{"compound": "spinel CdAl2O4", "method": "r2SCAN+rVV10", "shear modulus [GPa]": 71, "modulus of elasticity in tension [GPa]": 189}
{"compound": "BeV2O4", "space_group": "P2_1/c", "method": "r2SCAN+U", "shear modulus [GPa]": 108, "modulus of elasticity in tension [GPa]": 277}